CCHCHC(C)CCHO adsorbed on Ru(0001) by rev-vdW-DF2 => net Bader charge on the adsorbate -1.59 e, work function change on adsorption (one adsorbate per 1.02 nm²) -0.61 eV, highest harmonic wavenumber of the adsorbate 3070 cm-1
isolated slab with 8 metal-atom layers built from bulk ferroelectric Pca21 HfO2 in the (101) orientation, P ∥ c, 4 H2O(ads) per face, 36 Å² cell by r2SCAN on r2SCAN+rVV10 geometries (remark: the same calculation in r2SCAN+rVV10 missed its lab check; includes the effect of the field from its faces' net charge; it may have no barrier to the lower form; only metastable) => energy change from the bare film (per H2O taken up, negative if favorable) -1.369 eV
aqueous cleavage of the B-N bond of B(OH)2-NHBH2 (a cluster model of boron nitride) by water (helped by H3PO4), 3 added explicit waters, c(etchant) = 1 mol/L, along the associative path by ωB97M-V/C-PCM//B3LYP-D4 (remark: this method missed its lab check) => Gibbs energy barrier at 25 °C (largest rise from the reactants or any minimum reached first) 88.2 kJ/mol, log10 of the Eyring rate per bond in s⁻¹ (25 °C, 1 mol/L of etchant) -2.7
electron-impact cracking of HfH2Cl2 gas to HfHCl2⁺ + H + 2e⁻ by ωB97M-V//ωB97X-D3(BJ) (remark: not checked against measurements) => thermochemical threshold energy at 0 K 10.90 eV
(2×1)-reconstructed Si0.5Ge0.5(100) surface with each dimer atom terminated by one fluorine atom, etch step F2(g) → F (on a further Si) + F (on the site's own Si and its neighbour Ge), with the surface's Si-Ge parted (the first reaction of F2 near the Si-Si back bond of (*Ge)(*GeF)(*Si)SiF), at a site with one Si that starts bonded to F at 1.59, Si at 2.35, Ge at 2.39 and Ge at 2.47 Å, 1.22 nm² cell by r2SCAN+rVV10 (remark: one random arrangement of the alloy; the saddle may be that of another motion) => change in the cell's outward dipole (at the transition state, from the surface before the step) 0.06 e Å, Hirshfeld charge of the reacting Si atom (at the transition state) 0.21 e
AlH(CH3)(ads) on (Al,Ni)-terminated NiAl(110) with CO(ads) already present at 8.5 nm⁻², in-plane cell area 0.94 nm² by rev-vdW-DF2 (remark: the layer rearranges into a higher form than its reference, and a lower one may exist) => shortest bond from adsorbate H to surface Ni 1.67 Å, Al-C bond length within the adsorbate 1.93 Å, C-H bond length within the adsorbate 1.10 Å, Al-H bond length within the adsorbate 1.74 Å
ZnGaInO4 (P2/m, monoclinic), substitutional Sb impurity at the Ga site (Sb_Ga), ordered-cation model, N↑ − N↓ equivalent to 0 μB at q = +2 and 1 μB at q = +1 by r2SCAN meta-GGA (remark: one charge is never the lowest (negative U); this method missed its lab check) => transition level above valence band (+2/+1) 1.68 eV, transition level below conduction band (+2/+1) 0.12 eV
otherwise hydrogen-covered silicon (110) surface, reaction C2H2(g) → C2H2* (addition to dangling bonds; one C atom bonds to each site) at two top atoms that surface each other across a trough (bare Si and bare Si), A = 1.25 nm² per surface cell by RPBE//r2SCAN+rVV10 (remark: r2SCAN+rVV10 missed its lab check on barriers; its electronic state is in doubt) => activation barrier (from the adsorbed state) 0.13 eV, overall barrier (largest rise from any state to a later one) 0.21 eV
reaction H2* → 2 H* on Si-terminated C54-TiSi2(111) by rev-vdW-DF2 (remark: DFT didn't follow the whole path) => H-H distance in the transition state (breaking bond) 1.15 Å, magnitude of the transition state's imaginary frequency (rigid slab) 923 cm-1, net Bader charge on the adsorbate in the transition state -0.51 e, zero-point correction to the forward barrier 0.00 eV
H/Ge(100)-(2×1) at one H per dimer atom, reaction Ge-H* + GeH4 → Ge-GeH3* + H2, 1.28 nm² periodic slab, gas held at 10 Pa by transition-state theory on r2SCAN+rVV10 (remark: this method missed its lab check on sticking probabilities; other bonds change too) => log10 of the net rate per site in s⁻¹, ignoring competing reactions (150 °C) -17.7, log10 of the net rate per site in s⁻¹, ignoring competing reactions (250 °C) -13.9, log10 of the net rate per site in s⁻¹, ignoring competing reactions (350 °C) -11.3, log10 of the net rate per site in s⁻¹, ignoring competing reactions (450 °C) -9.4
gaseous GaF3⁺, doublet, cation of: gallium trifluoride by ωB97X-D3(BJ) => Hirshfeld charge on the Ga atom 1.13 e, least positive Hirshfeld charge on one F atom -0.15 e, most positive Hirshfeld charge on one F atom 0.01 e, Hirshfeld spin population on the Ga atom -0.01, lowest Hirshfeld spin population on one F atom 0.00, highest Hirshfeld spin population on one F atom 0.50
4H-SiC, substitutional Ge impurity at the C site (Ge_C), 4H structure, h site of the C sublattice, defect charge +1, 1 unpaired e⁻, 1 × 10^20 defects per cm³, scattering by free carriers omitted, mean over directions by r2SCAN + T-matrix and Boltzmann transport (remark: this method missed its lab check on dopants that give free carriers; the defect's scattering is probably a little low; leaves out scattering by the defect's spin or reorientation; rough, as its electronic state depends on the k-points) => lattice thermal conductivity at 300 K (free paths limited by boundaries to 20 nm) 22.5 W/(m K), lattice thermal conductivity at 300 K (free paths limited by boundaries to 100 nm) 43.2 W/(m K), lattice thermal conductivity at 300 K (free paths limited by boundaries to 1000 nm) 70.1 W/(m K)
amorphous In2O3, In atom (bonded to 6 O; 3.61 Å from the defect) at interstitial H (charge -1; as H on metal; nearest metals In at 1.8 Å, In at 2.2 Å, In at 2.8 Å, In at 3.4 Å and In at 3.5 Å) by LAK on r2SCAN geometries (remark: such values missed their lab check, which had only other elements; a learned potential made the glass; usually not the lowest form at this charge; the sign means little, as η is near 1) => quadrupole coupling C_Q of ¹¹⁵In -179 MHz
α-quartz SiO2 (P3221), S on O's site, in the growth that favours it most, with chemical potentials relative to the elements of -1.14 eV for S and -4.53 eV for O by r2SCAN with HSE06 band edges (remark: not checked against measurements) => formation energy with Fermi level at valence band top (charge +1) -0.86 eV, formation energy with Fermi level at valence band top (charge 0) 0.81 eV, formation energy with Fermi level at valence band top (charge -1) 9.00 eV, formation energy with Fermi level at valence band top (charge -2) 16.17 eV, formation energy with Fermi level in mid gap 0.81 eV
W_Se in freestanding 1L WSe2 (2H phase, biaxial strain ε = +2%) by r2SCAN+rVV10 => most stable charge with Fermi level in mid gap 0.00 e
Ga-site-doped GaN (P63mc, [Be]/([Be]+[Ga]) = 2.78%, N_Be = 1.2×10²¹ cm⁻³), periodic dopants in the neutral charge state, lattice vectors of the r2SCAN-relaxed undoped host, spin-orbit effects omitted by HSE06 on r2SCAN geometries (remark: this method missed its lab check) => optical effective mass along c (undoped host with as many holes in rigid bands) 1.34 m_e, optical effective mass perpendicular to c (undoped host with as many holes in rigid bands) 1.37 m_e
Ga-doped wurtzite Al0.67Sc0.33N with Ga on 16.7% of cation sites, film orientation (0001), -3% biaxial strain, Al24Sc16Ga8N48 simulation cell, one quasi-random structure by DFT (PBEsol) (remark: the same calculation in r2SCAN+rVV10 missed its lab check) => electromechanical coupling kt² 5.7 %
Pd–Ta pair (neutral atoms, isolated), lowest state identified, atoms colliding head-on, vs. initial relative kinetic energy by scalar-relativistic PBE0 (remark: not checked against measurements) => distance of closest approach (at 300 eV) 0.948 Å, distance of closest approach (at 1000 eV) 0.721 Å, distance of closest approach (at 3000 eV) 0.531 Å
the reaction CHNH2* → CNH2* + H* on Si-terminated IrSi(011) (axes b < a < c) by rev-vdW-DF2 => C-H distance in the transition state (breaking bond) 1.51 Å, magnitude of the transition state's imaginary frequency (rigid slab) 726 cm-1, net Bader charge on the adsorbate in the transition state 0.03 e, zero-point correction to the forward barrier -0.17 eV
MoO(CH3)Cl3 + H → MoOCl3 + CH4 reaction with all species adsorbed on Mo(321) by rev-vdW-DF2 (remark: this method missed its lab check; only an estimate, as no saddle converged; further bonds break past the saddle) => activation barrier from the separately adsorbed reactants 0.88 eV
In-Ga-Zn oxide (amorphous, 3:1:1 metal atomic ratio), In atom (bonded to 5 O at 2.05 to 2.20 Å), defect-free, melt-quenched sample 2 by r2SCAN meta-GGA (remark: such values missed their lab check, which had only other elements; a learned potential made the glass) => quadrupole coupling C_Q of ¹¹⁵In -157 MHz, field-gradient asymmetry η 0.58
gas-phase dissociative ionization e⁻ + ZnMe2(OMe2) → ZnMe(OMe2)⁺ + CH3 + 2 e⁻ by B2GP-PLYP-D3(BJ)//ωB97X-D3(BJ) (remark: not checked against measurements) => thermochemical threshold energy at 0 K 8.24 eV
clean (0001) surface of the β polymorph of Si3N4, band of the scissor of CH2 bonded to C and N (mixed with the antisymmetric deformation of CH3 bonded to C; the higher in wavenumber of 2 such; one mode per cell) at the reacting site after the step Hf(NEtMe)4 → Hf(NEtMe)3* + NEtMe*, in-plane cell area of 1.5 nm² by DFT (PBEsol) (remark: not checked against measurements; the product may have lower forms; rough, from few k-points) => infrared intensity (per cell, summed over both in-plane directions) 1.3 km/mol
RhSi (Pnma), off-center O on Rh's site by PBEsol + defect scattering theory (remark: not checked against measurements; only the initial slope, as a whole at.% may add far less) => residual resistivity in the dilute limit (averaged over directions) 157 μΩ cm per at.%